Crystal, Symmetry, Theory, Remark, Result
film of monoclinic ScAl3N4(010) [wurtzite (11-20)] on cubic AlP(110), -, r²SCAN+rVV10, -, work of separation 1.36 J/m²; shortest distance across 1.75 Å; interface dipole -1.88 eV
film of cubic GaP(110) on cubic PbS(100), -, r²SCAN+rVV10, -, work of separation 0.432 J/m²; shortest distance across 2.33 Å; interface dipole 0.961 eV
P63/mmc MoSe2(0001) on I41/amd ZrSiO4(100), -, r²SCAN+rVV10, -, work of separation 0.402 J/m²; shortest distance across 2.97 Å; interface dipole -0.230 eV
CaSi on InAlP2(110), -, r²SCAN with HSE06 band edges, this method failed a lab check: a barrier's change between two contacts on one III–V crystal; this method failed a lab check: a barrier's change between two nitrides or other such compounds on Si or Ge, electron barrier 1.00 eV; hole barrier 1.23 eV
film of tetragonal NaMgAs(101) on tetragonal TeO2(100), -, r²SCAN+rVV10, -, work of separation 1.39 J/m²; shortest distance across 1.96 Å; interface dipole -0.592 eV
Fm-3m SrSe(100) on R-3m Bi2Te3(0001), -, r²SCAN+rVV10 with HSE06 band edges, -, valence offset (film less substrate) 0.136 eV; conduction offset (film less substrate) 2.81 eV
CaZrO3(001)/Rh(001) interface, -, r²SCAN+rVV10 with HSE06 band edges, -, electron barrier 2.20 eV
"film of tetragonal Cu2WS4(001) on cubic GaAs(110), lattice match 2", -, r²SCAN+rVV10, -, work of separation 0.275 J/m²; shortest distance across 2.96 Å; interface dipole -0.239 eV
MoTe2/BiClTe heterobilayer, -, r²SCAN+rVV10 with HSE06 band edges, this method failed a lab check: barrier for holes, hole barrier from the lower sheet into the upper -0.875 eV
"film of α-GaF3(10-14) on trigonal SiO2(10-11), lattice match 3", -, r²SCAN+rVV10, -, shortest distance across 1.59 Å
amorphous Ti0.6La0.4O1.54N0.17 on 4H-SiC, -, r²SCAN with hybrid band edges, a learned potential made the glass, hole barrier 1.56 eV
"film of SiC(100) [F-43m] on cubic InP(100), lattice match 2", -, r²SCAN+rVV10, -, shortest distance across 1.90 Å; interface dipole 1.18 eV
cubic Cu3TaSe4(100)/cubic Si(100) interface, -, r²SCAN+rVV10 with HSE06 band edges, -, valence offset (film less substrate) -0.902 eV; conduction offset (film less substrate) 0.377 eV
PbI2/HfSe3 heterobilayer, -, r²SCAN+rVV10 with HSE06 band edges, -, electron barrier from the lower sheet into the upper 0.382 eV
film of monoclinic Pt3Si(10-1) on loellingite FeAs2(010), -, r²SCAN+rVV10, this method failed a lab check: work of separation, work of separation 1.86 J/m²
La8PbGe5, I-4, DFT-r2SCAN, -, density 6.54 g/cm³; energy above competing phases 12 meV/atom; cohesive energy 4.77 eV/atom; states at Fermi level 0.03 per eV per atom